When Sr₄Bi₂O (space group I4/mmm, #139) is calculated with HSE06@PBE, the calculated band gap is 1.54 eV.
We ran DFT-PBEsol on Na₂PtH₆ (space group Fm3̄m, #225) (biaxial ε_∥ = +1%, (001) plane) and found that its energy relative to the unstrained cell is 0.213 meV/atom and its mean in-plane stress, positive in tension is 0.489 GPa.
We ran SevenNet-0 (machine-learned potential) on BaCaNb₂O₆ (space group Amm2, #38) and found that its formation energy is -2.74 eV/atom.
When ScBiAl₂O₆ (space group R3, #146) (uniaxial [0001] strain of +1.6%) is calculated with DFT-PBE, the calculated band gap is 3.07 eV.
When Mg9TmCo2 (space group P6/mmm) is calculated with DFT-PBE, the formation energy is 0.09 eV/atom.
When MoW₃ (space group Fm3̄m, #225) (using the TaW₃ cell parameters) is calculated with LAK, the calculated band gap is 0.00 eV.
We ran DFT-PBE on SmAgGa3 (space group I-4m2) (on the lattice of SmCuGa3) and found that its mean distance to the nearest neighbour is 2.638 Å and its mean distance from the Ag site to its 4 nearest neighbours is 2.578 Å.
When Ga₄Se₃S (space group P3m1, #156) (biaxial ε_∥ = -2%, (0001) plane) is calculated with optB86b-vdW, the calculated band gap is 1.27 eV.
We ran DFT-r2SCAN on AlGaN₂ (space group P3m1, #156) and found that its lowest optical phonon at the zone centre (negative if imaginary) is 191.3 cm⁻¹.
We ran HSE06@PBE on KBaPbNbO6 (space group F-43m) and found that its calculated band gap is 3.16 eV.
When Co₃Au₃Sn₂ (space group R3m, #160) (at p = 6 GPa) is calculated with optB88-vdW, the density of states within about 0.2 eV of the Fermi level is 0.933 states/eV per atom, the spin polarisation near the Fermi level is -49.53 % and the largest spin moment on one atom is 1.426 μB.
When A-type yttrium oxide ((101̄0)-plane biaxial strain: +2%, cell clamped out of plane) is calculated with DFT-PBEsol, the mean distance to the nearest neighbour is 2.276 Å, the shortest distance from O to its first shell of neighbours is 2.206 Å and the longest distance from O to its first shell of neighbours is 2.602 Å.